{"formula": "pristine (100) surface of TiN", "case": "reaction [C2H5O]* + Mo(PhEt)2 → [C2H5O]Mo(PhEt)* + PhEt (Mo(PhEt)2 = bis(ethylbenzene)molybdenum) at a full inhibitor layer of ethanol (bound by EtOH → C2H5O* + ½ H2; 6.7 per nm²), surface cell area 1.78 nm², p = 10 Pa", "xc": "transition-state theory on r2SCAN+rVV10", "remark": "not checked against measurements; from a constrained structure, not a true saddle; its electronic state is in doubt; with estimated vibrations", "log10 of the prefactor of the reaction from the adsorbed state in s⁻¹ (250 °C)": 12.8, "log10 of the rate constant of the reaction from the adsorbed state in s⁻¹ (250 °C)": -18.5}